Calculated properties

crystal & symmetry & theory & result \\
\hline
Sr2Cu2Ga3 & C2/m & r²SCAN & field gradient Vzz (Sr) 8.27 ×10²¹ V/m²; field gradient's asymmetry (Sr) 0.91; quadrupole coupling size (Sr) 61.0 MHz; highest NQR line (Sr) 9.45 MHz; field gradient Vzz (Cu) 2.46 ×10²¹ V/m²; field gradient's asymmetry (Cu) 0.16 \\
CdAlCrO4 & P4122 & r2SCAN+U & field gradient Vzz (Cd) 0.66 ×10²¹ V/m²; field gradient's asymmetry (Cd) 0.61; field gradient Vzz (Al) -1.25 ×10²¹ V/m²; field gradient's asymmetry (Al) 0.09; quadrupole coupling size (Al) 4.42 MHz; highest NQR line (Al) 1.33 MHz \\
NaTlTiCl6 & P312 & r2SCAN+rVV10 & field gradient Vzz (Ti) -0.21 ×10²¹ V/m²; field gradient's asymmetry (Ti) 0.00; quadrupole coupling size (Ti) 1.23 MHz; highest NQR line (Ti) 0.264 MHz; field gradient Vzz (Cl) 9.20 ×10²¹ V/m²; field gradient's asymmetry (Cl) 0.21 \\
Sr2CaBiO6 & R-3 & r²SCAN & field gradient Vzz (Sr) 6.65 ×10²¹ V/m²; field gradient's asymmetry (Sr) 0.00; quadrupole coupling size (Sr) 49.0 MHz; highest NQR line (Sr) 8.17 MHz; field gradient Vzz (Ca) 1.78 ×10²¹ V/m²; field gradient's asymmetry (Ca) 0.00 \\
Co5RhGa6 & Cmmm & r²SCAN & field gradient Vzz (Rh) -1.53 ×10²¹ V/m²; field gradient's asymmetry (Rh) 0.16 \\
SrPd2S3 & P41212 & r²SCAN & field gradient Vzz (Sr) -4.27 ×10²¹ V/m²; field gradient's asymmetry (Sr) 0.39; quadrupole coupling size (Sr) 31.5 MHz; highest NQR line (Sr) 5.18 MHz \\
TiRhGa & P63/mmc & r²SCAN & field gradient Vzz (Ti) 0.50 ×10²¹ V/m²; field gradient's asymmetry (Ti) 0.02; quadrupole coupling size (Ti) 3.00 MHz; highest NQR line (Ti) 0.642 MHz; field gradient Vzz (Rh) 8.55 ×10²¹ V/m²; field gradient's asymmetry (Rh) 0.00 \\
ScCoSn & P4/nmm & r²SCAN & field gradient Vzz (Sc) -0.22 ×10²¹ V/m²; field gradient's asymmetry (Sc) 0.33; quadrupole coupling size (Sc) 1.15 MHz; highest NQR line (Sc) 0.244 MHz; field gradient Vzz (Co) 1.98 ×10²¹ V/m²; field gradient's asymmetry (Co) 0.88 \\
K4YNp3O12 & C2/m & r2SCAN+U & field gradient Vzz (Y) 1.20 ×10²¹ V/m²; field gradient's asymmetry (Y) 0.35 \\
BaZnGa2Sn & Imm2 & r²SCAN & field gradient Vzz (Ba) 3.04 ×10²¹ V/m²; field gradient's asymmetry (Ba) 0.08; quadrupole coupling size (Ba) 17.4 MHz; highest NQR line (Ba) 8.69 MHz; field gradient Vzz (Zn) -2.01 ×10²¹ V/m²; field gradient's asymmetry (Zn) 0.37 \\
CaCu2GeSe4 & I-42m & r²SCAN & field gradient Vzz (Ca) 2.85 ×10²¹ V/m²; field gradient's asymmetry (Ca) 0.00; quadrupole coupling size (Ca) 2.81 MHz; highest NQR line (Ca) 0.603 MHz; field gradient Vzz (Cu) 1.76 ×10²¹ V/m²; field gradient's asymmetry (Cu) 0.00 \\
BaAl3Si & I4mm & r²SCAN & field gradient Vzz (Ba) 3.24 ×10²¹ V/m²; field gradient's asymmetry (Ba) 0.00; quadrupole coupling size (Ba) 18.5 MHz; highest NQR line (Ba) 9.25 MHz; field gradient Vzz (Si) 0.48 ×10²¹ V/m²; field gradient's asymmetry (Si) 0.00 \\
C3H6LiO7P & P-1 & r2SCAN+rVV10 & field gradient Vzz (Li) -0.085 ×10²¹ V/m²; field gradient's asymmetry (Li) 0.98; quadrupole coupling size (Li) 0.083 MHz; highest NQR line (Li) 0.047 MHz; field gradient Vzz (P) -5.83 ×10²¹ V/m²; field gradient's asymmetry (P) 0.90 \\
Sr2FeSnO6 & Fm-3m & r2SCAN+U & field gradient Vzz (Sr) 0.00 ×10²¹ V/m²; field gradient Vzz (Fe) 0.00 ×10²¹ V/m²; field gradient Vzz (Sn) 0.00 ×10²¹ V/m²; field gradient Vzz (O) 11.4 ×10²¹ V/m²; field gradient's asymmetry (O) 0.00; quadrupole coupling size (O) 7.05 MHz \\
Sc3Ni2PdGa3 & P-62m & r²SCAN & field gradient Vzz (Sc) 1.31 ×10²¹ V/m²; field gradient's asymmetry (Sc) 0.42; quadrupole coupling size (Sc) 6.99 MHz; highest NQR line (Sc) 1.47 MHz; field gradient Vzz (Ni) 7.98 ×10²¹ V/m²; field gradient's asymmetry (Ni) 0.00 \\
AgTaO3 & R-3 & r²SCAN & field gradient Vzz (Ag) -0.134 ×10²¹ V/m²; field gradient's asymmetry (Ag) 0.00; field gradient Vzz (Ta) 7.87 ×10²¹ V/m²; field gradient's asymmetry (Ta) 0.00; quadrupole coupling size (Ta) 603 MHz; highest NQR line (Ta) 129 MHz \\